First-principles data

formula, space group, system, method, cell volume per atom [Å3/atom]
KAgBr2, P-3m1, -, PET-MAD-S 1.6 (machine-learned potential), 29
rock-salt CaSe, -, -, DFT (PBEsol), 25
SrCaRu2O6, No. 121, -, MACE-MPA-0 (machine-learned potential), 12
Cd4CuGaO6, P2/m, -, DFT-LDA, 11
Dy2FeSi2, No. 12, -, DFT (PBE), 19
ZrGe2SiO8, No. 143, -, DFT (PBE), 20
W2MoO9, No. 65, +3.6% isotropic strain within the (001) plane, DFT (PBE), 16
Pb2Cd4Se3Te3, No. 156, -, PET-OMAD-S (machine-learned potential), 34